CCSD(T)//ωB97X-D3(BJ) gives the gas-phase dissociation FeCpH(CO) → FeCpH + CO (remark: not checked against measurements; some of this molecule's thresholds have a large triples correction) an energy required to break the bond at T = 0 K of 1.01 eV.
r²SCAN predicts that a Ga atom (bonded to 4 O at 1.81 to 1.88 Å) in In-Ga-Zn oxide (amorphous, 1:2:1 metal atomic ratio) (pristine structure from quench run 7) (remark: such values missed their lab check; a learned potential made the glass) has a C_Q(⁷¹Ga) of 8.7 MHz and an EFG asymmetry parameter η of 0.77.